Calculated properties

With DFT-PBEsol, we obtain for B3P2Sb in P3m1 (under biaxial strain of +1% in the (0001) plane) a calculated minimum direct band gap of 1.444 eV.
Calculations on Fe2Al in P-3m1 with PBEsol+DMFT yield a largest long-lived d-shell local moment in the paramagnetic state of 1.717 Bohr magnetons and a largest instantaneous d-electron local moment of 2.274 Bohr magnetons.
With vdW-DF3-opt1, we obtain for lithium hexafluorophosphate in Fm-3m (remark: without LO-TO splitting) a maximum zone-center phonon frequency (no LO-TO splitting) of 798 cm^-1.
With r2SCAN+SOC, we obtain for CdCuSb2 in Amm2 a DOS near EF (about ±0.2 eV) of 0.324 states/eV per atom and a Fermi-surface average of vF of 9.990 10⁵ m/s.